Simulation summary

Formula	Symmetry	System	Method	Remark	Quadrupole coupling eQVzz/h of ⁵³Cr [MHz]
gallium(III) nitride	-	Cr incorporated on the Ga sublattice (Cr_Ga), charge +1, spin 1, about C3v symmetry, nucleus: Cr with 4 N at 1.87 to 1.88 Å, part of the defect and with the most spin	DD-PBE0 on HSE06 geometries	not checked against measurements	-0.89
β-gallia	C2/m	Cr incorporated on the Ga sublattice (Cr_Ga), charge +1, spin 1, on the Ga site with 6 O at a mean 2.00 Å, about Cs symmetry, nucleus: Cr with 6 O at 1.85 to 2.02 Å, part of the defect and with the most spin	PBEsol on HSE06 geometries	not checked against measurements	28.3